Computed values

HSE gives a (1 0 0)-oriented CaRh$_2$Ge$_2$ surface (I4/mmm) (film thickness 8.2 Å) (remark: doubtful: it includes the strain energy of another functional's geometry) a surface energy of 1.52 J/m2.

GGA-PBEsol predicts that a (10$\bar{1}$0)-oriented Fe$_2$Co$_2$PtNi surface (P$\bar{3}$m1) (film thickness 7.0 Å) (remark: doubtful: the cells may differ in a second way, such as a distortion that only some of them made, so their differences needn't come from the stated change) has a surface energy of 2.25 J/m2.

WC predicts that a (1 0 0)-oriented V$_4$Pd surface (Fmmm) (film thickness 10.7 Å) (remark: doubtful: it includes the strain energy of another functional's geometry) has a surface energy of 2.71 J/m2.

HSE gives a (1 0 0)-oriented La$_3$Ni$_2$Ge$_2$ surface (Immm) (film thickness 8.5 Å) (remark: doubtful: it includes the strain energy of another functional's geometry) a surface energy of 1.14 J/m2.

r²SCAN gives the (0001) surface of Co2Ga2Sn (P-3m1) (4.9 Å film) a surface energy of 1.53 J/m2.

r²SCAN gives the (001) surface of Cr2TeO6 (P42/mnm) (18.3 Å film) a surface energy of 1.62 J/m2.

GGA-PBEsol predicts that a (0 0 1)-oriented CaIrGa$_4$ surface (Pmma) (film thickness 6.9 Å) has a surface energy of 1.09 J/m2.

WC gives the (110) surface of V2MoAu (P4/mmm) (11.0 Å film) (remark: doubtful: it includes the strain energy of another functional's geometry) a surface energy of 2.22 J/m2.

HSE03 gives the (110) surface of TiTa4Mo5 (P4/mmm) (9.0 Å film) (remark: doubtful: it includes the strain energy of another functional's geometry) a surface energy of 2.76 J/m2.

SOGGA gives a (10$\bar{1}$0)-oriented CaAg$_2$In surface (P6$_3$/mmc) (film thickness 12.3 Å) (remark: doubtful: it includes the strain energy of another functional's geometry) a surface energy of 1.08 J/m2.

PET-OMat-S (machine-learned potential) gives a (1 1 0)-oriented MgNbPt$_2$ surface (P4/mmm) (film thickness 6.1 Å) a surface energy of 1.78 J/m2.

BLYP predicts that a (10$\bar{1}$0)-oriented HfCoAl surface (P$\bar{6}$2m) (film thickness 11.8 Å) (remark: doubtful: it includes the strain energy of another functional's geometry) has a surface energy of 1.64 J/m2.

HSE predicts that a (1 0 0)-oriented LaRu$_2$GeSi surface (I4mm) (film thickness 6.3 Å) (remark: doubtful: it includes the strain energy of another functional's geometry) has a surface energy of 2.12 J/m2.

GGA-PBEsol predicts that the (110) surface of NbWGe4 (C2/m) (9.3 Å film) has a surface energy of 1.88 J/m2.

MACE-MPA-0 (machine-learned potential) predicts that a (1 1 0)-oriented CdHg$_2$Se$_2$Te surface (Cmc2$_1$) (film thickness 13.2 Å) has a surface energy of 0.11 J/m2.

GGA-PBEsol gives a (0 1 0)-oriented YC surface (C2/m) (film thickness 7.0 Å) a surface energy of 1.53 J/m2.